DFT results

Formula	Case	Method	Remark	pre-modification mean ICOHP of the Cu-Cu back bonds that survive, at surface Cu that becomes bonded to 1 added Br [eV]	Final-state average ICOHP of the unbroken back bonds to Cu of surface Cu atoms having 1 added Br neighbours [eV]
Br adsorbed on clean Cu(110), coverage 2.8 nm⁻²	surface area of 0.72 nm² per cell	r2SCAN+rVV10	from a provisional projection	-0.93	-0.85